DFT results

Calculations on Ge2P3N (P21) with DFT (LDA) (remark: doubtful: the cell and its end members may not have kept one structure) yield a mixing enthalpy with respect to Pa-3 GeN2 and Pa-3 GeP2 of 101.5 meV atom⁻¹.